Computed values

Crystal, Space group, Method, ΔH_f [eV atom⁻¹]
K2Sn2S5, C2/c, HSE06, -0.83
C15 TaV2, -, r2SCAN, -0.12